First-principles data

When one H atom captured by the Cu monovacancy in intermetallic CuAl2 (I4/mcm, tetragonal) (H next to 2 Al, including the vacancy's formation, H taken from H2 gas, removed Cu referred to the pure element) is calculated with RPBE on rescaled r2SCAN geometries (remark: not checked against measurements; a site further from the vacancy may bind it more), the energy of solution ΔE_sol (ZPE not included) is 1.53 eV and the energy of dissolution (r2SCAN ZPVE included) is 1.58 eV.

When N_i in Rh (Fm-3m, cubic) (most stable site, N next to 6 Rh, N taken from NH3 with release of H2) is calculated with RPBE on rescaled r2SCAN geometries (remark: the same calculation in r2SCAN missed its lab check on heats of solution), the energy of solution ΔE_sol (ZPE not included) is 2.76 eV and the energy of dissolution (r2SCAN ZPVE included) is 2.35 eV.

We ran rev-vdW-DF2 on r2SCAN+rVV10 geometries on one NH3 molecule in a-SiO2 with a low mass density (at one cell's lowest site, centred 2.4 Å from the nearest atom of the undisturbed glass, closest contact N to Si 2.03 Å) (remark: not checked against measurements; the glass is a bond-switching model) and found that its binding energy of the dissolved species in the host (free gas as zero, negative if bound) is -0.73 eV.

We ran PBEsol on r2SCAN geometries on interstitial Ru in amorphous Ta3N5 (charge +1, Fermi level at mid-gap, mean over cells' lowest sites) (remark: not checked against measurements; a learned potential made the glass; charge or spin leaves the guest in some cells; the glass settled further in some cells) and found that its incorporation energy with respect to bulk Ru is -0.30 eV and its solution energy relative to a free ruthenium atom is -8.06 eV.

We ran r2SCAN on interstitial Al in amorphous W39Si23N38 (relaxed from the largest voids, mean over sites) (remark: not checked against measurements; a learned potential made the glass; the glass settled further at some sites) and found that its incorporation energy with respect to bulk Al is -0.85 eV.

When interstitial Na in amorphous CaMgSi2O6 (charge +1, Fermi level at mid-gap, mean over cells' lowest sites) is calculated with PBEsol on r2SCAN geometries (remark: not checked against measurements; a learned potential made the glass), the incorporation energy with respect to bulk Na is -1.68 eV and the solution energy relative to a free sodium atom is -2.83 eV.

When Mn_Si in nickel silicide NiSi (Pnma, orthorhombic) (rich limits set by the pure elements or spontaneous vacancies, ignoring other compounds) is calculated with RPBE on r2SCAN geometries (remark: not checked against measurements), the heat of solution of bulk manganese at the Ni-rich limit is 0.14 eV and the heat of solution of bulk manganese at the Si-rich limit is 1.06 eV.

When O trapped at a vacancy of Co in CoAl (Pm-3m) (O next to 1 Co and 4 Al, including the vacancy's formation, O taken from O2 gas, removed Co referred to the pure element) is calculated with RPBE on rescaled r2SCAN geometries (remark: not checked against measurements; run without spin, though r2SCAN would give the crystal moments), the energy of solution ΔE_sol (ZPE not included) is -0.54 eV and the energy of dissolution (r2SCAN ZPVE included) is -0.51 eV.

We ran r2SCAN on interstitial H in RuAl (Pm-3m) (most stable site, H next to 2 Ru and 2 Al, H taken from H2 gas) (remark: not checked against measurements) and found that its energy of solution ΔE_sol (ZPE not included) is 0.35 eV and its zero-point-corrected energy of solution ΔE_sol is 0.46 eV.

We ran HSE06 on r2SCAN geometries on an extra In atom in amorphous silicon oxycarbide with 9% C and no H (charge +1, Fermi level at mid-gap, mean over cells' lowest sites) (remark: not checked against measurements; the glass is a bond-switching model) and found that its solution energy relative to a free indium atom is -1.95 eV.

We ran r2SCAN+rVV10 on rescaled r2SCAN geometries on B bound to a monovacancy in Ru (P6_3/mmc, hexagonal) (B next to 8 Ru, including the vacancy's formation, B taken from B2H6 with release of H2) (remark: not checked against measurements) and found that its energy of solution ΔE_sol (ZPE not included) is 2.08 eV and its energy of dissolution (r2SCAN ZPVE included) is 1.69 eV.

We ran DD-PBE0 on r2SCAN geometries on interstitial La in a-SiOₓ with stoichiometry parameter x = 1.5 (charge 0, mean over cells' lowest sites) (remark: not checked against measurements; the glass is a bond-switching model) and found that its solution energy relative to a free lanthanum atom is -3.40 eV.